First-principles data

DFT (r2SCAN) predicts that Pb2Hg2ZnTe5 [I-4m2] has a mh* (harmonic average over directions) of 0.463 mₑ.
DFT (r2SCAN) gives Nb2C [P-3m1] (+2% biaxial strain in the (11-20) plane) a (11-20) out-of-plane strain of -1.212 %.
BEEF-vdW predicts that LaMnSiN [P4/nmm] has a density of electronic states g(E) within roughly 0.2 eV on either side of the Fermi level of 0.430 states/eV per atom, a spin polarisation of the electronic states near the Fermi level of 21.80 %, a largest on-site spin moment of 1.710 Bohr magnetons, a magnetocrystalline anisotropy K per atom (K > 0 for an easy axis) of 0.030 meV/atom, a magnetocrystalline anisotropy energy density (positive for an easy axis) of 0.306 MJ/m³ and an orbital moment m_orb of the most strongly magnetic element of 0.023 Bohr magnetons.
hybrid DFT (HSE06) predicts that wolframite-type MnMoO4 (on the lattice of MgMoO4) has a largest on-site spin moment of 4.468 Bohr magnetons and a median of the optical transition energies of 4.856 eV.
MACE-MPA-0 (machine-learned potential) predicts that KFeO6Cl [P312] (at 5 GPa) (remark: doubtful: it relaxed to a cell whose proportions differ from the given one's by over 8%) has a volume of 13 Å³/atom.
DFT (r2SCAN) predicts that orthorhombic CaZrO3 [Pnma] (at 8 GPa) has a theoretical Eg (direct) of 4.653 eV.
MACE-MPA-0 (machine-learned potential) predicts that Sc3MnPd4 [P4/mmm] has a lowest optical phonon frequency at Γ (imaginary shown as negative) of 59.82 cm^-1.
DFT (PBEsol) gives KPbTa2O6 [Fm-3m] (-2% uniaxial strain along [110]) a density of electronic states g(E) within roughly 0.2 eV on either side of the Fermi level of 0.239 states/eV per atom, a strain energy of 3.290 meV/atom and a uniaxial stress (+ tensile, − compressive) of -3.979 GPa.
DFT (PBEsol) gives Ru4GaGe3 [R3] a volume of 14 Å³/atom.
PBE0 predicts that KAlSeS [P1] (remark: doubtful: it includes the strain energy of another functional's geometry) has a configurational energy (C2 ordering taken as zero) of -1.456 meV/atom.
DFT (PBEsol) predicts that SnSi4O9 [C2] (at 6 GPa) has a theoretical Eg (direct) of 3.351 eV.
vdW-DF3-opt2 predicts that Cd2SiGeO6 [R-3] (R-3 order with 0% unlike pairs) (remark: doubtful: it includes the strain energy of another functional's geometry) has a configurational energy (R3 ordering taken as zero) of 11.52 meV/atom.
DFT (PBEsol) gives Ni5RuAl6 [Cmmm] a Debye temperature (elastic) of 449.0 K.
PBEsol+DMFT predicts that Cu2AuGaSe4 [I-42m] (-2% biaxial strain in the (100) plane) has a maximum long-time d-shell magnetic moment in the paramagnetic phase of 0.014 Bohr magnetons, an instantaneous d-shell moment (maximum over sites) of 0.375 Bohr magnetons and a quasiparticle mass renormalization of 1.004.
DFT (PBEsol) gives Ir2Co3PtAl2 [Pmmm] a bulk modulus B of 221 GPa.
rev-vdW-DF2 predicts that ZrTiSnS6 [P3m1] has a heat of formation of -1.2 eV per atom.